Simulation summary

beta-silicon nitride, complex of a missing N atom and a missing Si atom, N site surrounded by 3 Si atoms averaging 1.74 Å away, m_tot(q = -1) = 0 μB, m_tot(q = -2) = 1 μB, q = -2 not in its ground-state configuration / DD-r2SCAN (remark: a lower electronic state was found; one charge is never the lowest (negative U); one vibration describes it poorly; such values missed their lab check) / HR factor, q = -1, starting at the q = -2 geometry: 27 / effective vibrational energy ħΩ of the charge -1 state along the -1/-2 configuration coordinate: 92 meV / HR factor, q = -2, starting at the q = -1 geometry: 100 / effective vibrational energy ħΩ of the charge -2 state along the -1/-2 configuration coordinate: 31 meV
interstitial H in amorphous InGaZnO4 (cooled at 270 K/ps), 168-atom sample no. 8 / HSE06 (relaxed in HSE06) (remark: a learned potential made the glass; the activation energy is too high, to judge by measurements) / minimax barrier for long-range diffusion starting at the lowest-energy site, charge state +1: 1.22 eV
quartz (silicon dioxide) (P3221), Os-on-Si substitution, M_tot = 3 μ_B at q = -1, M_tot = 2 μ_B at q = -2, metastable state at q = -2 / DFT-r2SCAN (remark: the carrier changes its orbital on the way; such barriers missed their lab check, and real ones can be far lower) / classical barrier for electron capture at charge state -1 (configuration-coordinate diagram): 0.26 eV / electron capture barrier from Marcus theory (initial charge state -1): 0.25 eV
tantalum disilicide (P6222), Si-site Ga at a (0001) planar stacking fault (SF), R = 1/6[2-1-10] / DFT-r2SCAN (remark: not checked against measurements) / segregation energy at the site closest to the fault plane (negative = bound): 0.036 eV / Δγ per 1% of sites (dilute random solution estimate): 5.2 mJ/m²
a-SiC:H (42 at.% H, Si40C44H60), reaction Si-C + HF → Si-F + H-C of one molecule with one Si-C bond, for one 1.9 Å bond chosen for a low-energy transition state, attacked Si bonded to 4 C, leaving C bonded to 4 Si at 86°, 121° and 122° to that bond / r2SCAN on r2SCAN+rVV10 geometries (remark: the same calculation in r2SCAN+rVV10 missed its lab check on reaction energies; the glass is a bond-switching model) / reaction energy relative to the gas-phase molecule and the pristine glass (negative = exothermic): 0.29 eV
zinc-blende SiGe, N-on-Si substitution, an ordered alloy, charge +1, Td symmetry, local vibrational mode: the only one, 3-fold degenerate / RPBE at r2SCAN's lattice / harmonic mode frequency ω (64-site supercell, Brillouin zone sampled at one point): 415 cm⁻¹
a free-standing (001) film of 6 cation layers cut from polar orthorhombic (Pca21) HfO2, polar axis c, with 1 × (Cl⁻ added on the positive face and H⁺ added on the negative face) per 26 Å² cell / r2SCAN+rVV10 (remark: not checked against measurements) / average metal–oxygen bond distance for O bonded to 4 cations at the positively poled surface: 2.18 Å / mean net Bader charge of O coordinated to 4 metal atoms at the positive polar face: -1.35 e
w-Al0.83Sc0.17N:Y with Y at 12.5% of cation sites, fully relaxed, one Al34Sc8Y6N48 SQS, lowest unconstrained polarization switching pathway found for 48 f.u. / r2SCAN+rVV10 (remark: not checked against measurements) / polarization switching barrier: 44.5 meV per formula unit